Simulation summary

Rh2(TeO3)3 (100) surface (Pnma) by r²SCAN => adsorption energy of H2O -1.64 eV